Q: What does r2SCAN give for an O atom (bonded to 2 In and 1 Ga; 3.15 Å from the defect) at an O vacancy (charge 0; the missing O was bonded to 2 In and 1 Ga; nearest metals In at 1.4 Å, Ga at 1.7 Å, In at 2.2 Å, Ga at 3.7 Å and Ga at 3.7 Å) in amorphous InGaZnO4 (remark: not checked against measurements; a learned potential made the glass; with the core hole its sign may differ)?
A: The initial-state O 1s core-level shift (CLS) from the mean O binding energy in the defect-free film is -0.07 eV and the initial-state oxygen 1s core-electron binding energy minus that of the same atom without the defect is 0.23 eV.